First-principles data

compound & space group & system & functional & remark & result \\
\hline
orthorhombic CuRuF$_{7}$ & #74 & (101) facet, outermost layer 2 F, subsurface 2 F and 2 F, from the bulk band edges & HSE06 & - & EA 7.44 eV \\
beta-Ga2O3 & C2/m & Ga vacancy & HSE06 & v_Ga can rearrange into a lower defect & total magnetization for charge state q = -1 2 Bohr magnetons; total magnetization for charge state q = -3 0 Bohr magnetons \\
triclinic InGa$_{7}$O$_{12}$ & #2 & self-trapped hole polaron & r2SCAN & - & polaron binding energy 0.78 eV; level energy relative to the VBM (E − E$_{VBM}$) 1.99 eV; strain energy of the distorted lattice 1.21 eV \\
tetragonal AgBiCr$_{2}$O$_{8}$ & #82 & point defect $\mathrm{V_{Cr}}$, site 2d at 0 0.5 0.75 & DD-RSH-CAM & By its imaginary polar vibration the perfect crystal would distort at 0 K, and these numbers are for the undistorted form & (2+/+) double donor level above the valence band 0.44 eV; (2+/+) double donor level below the conduction band 2.86 eV; (2-/6-) transition level above the valence band 2.17 eV; (2-/6-) transition level below the conduction band 1.13 eV \\
RbGaCr2O8 & C2/m & Ba on Rb's site & HSE06 & further charges may be stable & (+/0) donor level above the valence band 2.82 eV; (+/0) donor level below the conduction band 0.94 eV \\
zinc-blende gallium arsenide & - & $\mathrm{Si_{As}}$-$\mathrm{In_{Ga}}$ complex & HSE06 & In_Ga–Si_As(0) may not be converged & (0/-) acceptor level above the valence band 0.11 eV; (0/-) acceptor level below the conduction band 1.24 eV \\
monoclinic C$_{10}$H$_{14}$Cu$_{2}$I$_{2}$N$_{4}$Se$_{2}$ & #14 & point defect $\mathrm{V_{H}}$, site 4e at 0.42 0.17 0.08, in equilibrium with the phases into which the crystal would decompose & r²SCAN+rVV10 with HSE06 band edges & further charges may be stable & E$_{form}$ (E$_{F}$ at midgap) 1.50 eV \\
Mg2HgCdSe4 & I-42m & Cr on Mg's site & HSE06 & - & (+/0) donor level above the valence band 0.66 eV; (+/0) donor level below the conduction band 1.32 eV \\
1T-Ta2CS2 & P-3m1 & (0001) surface, ending in S over Ta & r²SCAN+rVV10 & - & workfunction 5.59 eV \\
monoclinic La$_{2}$YRhO$_{6}$ & #14 & point defect $\mathrm{Rh_{Y}}$, in the growth that favours it most & r²SCAN with HSE06 band edges & further charges may be stable & E$_{form}$ (E$_{F}$ at midgap) 0.05 eV \\
tetragonal Y$_{4}$Si$_{2}$O$_{7}$S$_{3}$ & #141 & (001) facet, outermost layer half a plane of S, subsurface 4 O & r2SCAN & - & specific surface energy 0.81 J m-2 \\
monoclinic InGa$_{3}$N$_{4}$ & #8 & point defect $\mathrm{C_{N}}$, site 2a at 0.69 0 0.69 & r²SCAN with HSE06 band edges & further charges may be stable & N$_{unpaired}$ (q = 0) 1; N$_{unpaired}$ (q = -1) 0.00 \\
Ba2Nb2O7 & Cmc21 & (130) surface, ending in O over O and Ba, from the bulk band edges & HSE06 & - & EA 2.29 eV \\
ZrSe3 & P21/m & O on Se's site, site 2e at 0.74 0.25 0.45, in the growth that favours it most & r²SCAN+rVV10 with HSE06 band edges & - & formation energy (charge 0, Fermi level at VBM) 1.70 eV; formation energy (charge -1, Fermi level at VBM) 2.93 eV; formation energy (charge -2, Fermi level at VBM) 4.40 eV \\
orthorhombic FeZnCu4Ge2S8(102) slab & Amm2 & ZnGeS2 termination above Cu2S2, from the bulk band edges & HSE06 & - & EA 3.98 eV \\
tetragonal CuGa$_{3}$As$_{2}$Te$_{2}$ & #115 & (114) facet, outermost layer CuGa$_{3}$As$_{2}$Te$_{2}$, subsurface CuGa$_{3}$As$_{2}$Te$_{2}$, from the bulk band edges & r²SCAN+rVV10 & - & ionization energy 4.66 eV \\
orthorhombic HfFe$_{6}$Ga$_{6}$ & #71 & (011) facet, outermost layer half a plane of Fe, subsurface 2 Ga & r2SCAN & - & specific surface energy 1.93 J m-2 \\
orthorhombic Si$_{2}$(CN$_{2}$)N$_{2}$ & #41 & point defect $\mathrm{Ge_{C}}$ & r²SCAN with HSE06 band edges & further charges may be stable & emission bandwidth at 300 K for electron capture by a center of charge 0 0.84 eV \\
monoclinic Cu$_{2}$As$_{4}$S$_{3}$Cl$_{2}$ & #11 & - & r²SCAN+rVV10 & - & E$_{exf}$ per unit area 27.2 meV/Å^2; E$_{exfol}$/atom 105 meV/atom; vacuum level difference between the two sides of the monolayer 0.99 eV; overall nucleus-to-nucleus thickness of the 2D sheet 4.14 Å; centre-to-centre layer separation in the crystal 5.75 Å \\
orthorhombic SrCu$_{2}$GeSe$_{4}$ & #40 & point defect $\mathrm{V_{Cu}}$ & DD-RSH-CAM & - & (0/-) acceptor level above the valence band 0.61 eV; (0/-) acceptor level below the conduction band 1.63 eV \\
W$_{0.738}$Mo$_{0.262}$S$_{2}$ & #194 & configurationally random alloy & HSE06 & - & calculated E$_{gap}$ 1.54 eV \\
monoclinic Ag$_{2}$SiSe$_{3}$ & #14 & point defect $\mathrm{Si_{i}}$ & r²SCAN with HSE06 band edges & further charges may be stable & zero-phonon transition energy for electron capture by the q = +2 defect 1.09 eV; relaxation energy for electron capture in charge state +2 0.78 eV \\
monoclinic LiAsO$_{3}$ (lithium metaarsenate) & #15 & (110) facet, outermost layer O, subsurface Li, from the bulk band edges & r2SCAN & - & ionization energy 8.55 eV \\
rhombohedral KLaS$_{2}$ (potassium lanthanum sulfide) & #166 & point defect $\mathrm{Zr_{La}}$ & r²SCAN+rVV10 with HSE06 band edges & further charges may be stable & ZPL position for hole capture by a center of charge 0 2.73 eV; reorganization energy for hole capture by the q = 0 defect 0.43 eV; mean phonon energy ħω for hole capture at q = 0 32 meV; lower limit on the Huang–Rhys factor for hole capture by a center of charge 0 13.5; classical energy barrier for hole capture by multiphonon emission at charge 0 3.05 eV; emission peak energy for radiative hole capture in charge state 0 2.30 eV \\
calcium ferrite-type strontium indate & - & point defect $\mathrm{V_{Sr}}$ & r²SCAN with HSE06 band edges & further charges may be stable & (3+/2+) triple donor level above the valence band 0.62 eV; (3+/2+) triple donor level below the conduction band 2.84 eV; (2+/0) transition level above the valence band 0.69 eV; (2+/0) transition level below the conduction band 2.77 eV; (0/-) acceptor level above the valence band 1.05 eV; (0/-) acceptor level below the conduction band 2.41 eV \\
LiTaO2 & P63/mmc & Cl on O's site & HSE06 & further charges may be stable & (+/0) donor level above the valence band 2.06 eV; (+/0) donor level below the conduction band 0.63 eV; (0/-) acceptor level above the valence band 2.23 eV; (0/-) acceptor level below the conduction band 0.47 eV \\
Sr2Mo0.75Ru0.25O4 & I4/mmm & random alloy & r²SCAN+U & One of its two starts of the spins gave no result, and may have been far lower, so its energies are only upper limits & E$_{mix}$ -10.7 meV/atom; alloy interaction parameter -0.401 eV per shared site; crystal density 5.64 g cm⁻³; volume expansion relative to Vegard's rule 0.0 % \\
monoclinic Ba$_{3}$SnP$_{3}$ & #14 & neutral point defect $\mathrm{V_{Sn}}$, Sn-rich & r²SCAN+rVV10 & - & E$_{form}$ 2.25 eV \\
trigonal ScSiTe$_{3}$ & #162 & point defect $\mathrm{Se_{Te}}$, in the growth that favours it most & r²SCAN+rVV10 with HSE06 band edges & - & formation energy (charge 0, Fermi level at VBM) 0.15 eV \\
triclinic Rb$_{3}$Pr$_{3}$P$_{4}$S$_{16}$ & #2 & point defect $\mathrm{Rb_{Pr}}$, site 2i at 0.26 0.72 0.26, in the growth that favours it most & r²SCAN+rVV10 with HSE06 band edges & - & formation energy (charge 0, Fermi level at VBM) 2.31 eV; formation energy (charge -1, Fermi level at VBM) 2.62 eV; formation energy (charge -2, Fermi level at VBM) 3.89 eV \\
MoSeS & P-3m1 & F on S's site & r²SCAN+rVV10 with HSE06 band edges & - & zero-phonon transition energy for electron capture by the q = +1 defect 0.69 eV; relaxation energy for electron capture in charge state +1 0.22 eV; mean phonon energy E$_{ph}$ for capture of an electron by the +1 charge state 20 meV; S (Huang–Rhys, lower bound) for e⁻ capture at q = +1 10.9; classical barrier for electron capture by multiphonon emission at a center of charge +1 0.24 eV; emission peak energy for radiative electron capture in charge state +1 0.46 eV \\
triclinic BaV$_{8}$O$_{21}$ & #2 & vanadium self-interstitial & HSE06 & - & (5+/4+) transition level above the valence band 1.45 eV; (5+/4+) transition level below the conduction band 0.96 eV \\